RuSr₂O₂S₂ (space group I4/mmm), +1.5% biaxial strain parallel to (110), zero out-of-plane strain / CHGNet 0.3.0 (machine-learned potential) / strain-induced change in total energy: 3.163 meV per atom / average in-plane normal stress (+ tensile, − compressive): 1.749 GPa